DFT results

With r2SCAN, we obtain for Be on an interstitial site at the Shockley partial with a 30° angle between Burgers vector and dislocation line in silicon (Fd-3m, No. 227) (Burgers vector 1/6⟨112⟩, line along ⟨110⟩, glide plane (111), core structure: glide set, with its core atoms paired along the line, one defect per 15.4 Å of line) a nearest-neighbor distance of Be in bulk, q = +1 of 2.29 Å, a q_Löwdin(Be), bulk, defect charge +1 of 1.52 e and a Hirshfeld moment on the Be atom in the bulk crystal (q = +1) of 0.21 Bohr magnetons.
Calculations on Co in place of Al at the RuAl(110) / 3C-SiC(111) (Si-terminated) coincidence interface (on the highest-compression Al site, 1 solute per 1.64 nm², 13:20 surface-cell ratio, 16.1° in-plane rotation, SiC under 0.8% and -1.3% strain) with r2SCAN (remark: not checked against measurements; an idealized interface, with no sites tried inside the SiC) yield a segregation energy from substitutional solution in the RuAl bulk (negative when the solute is bound) of -0.01 eV.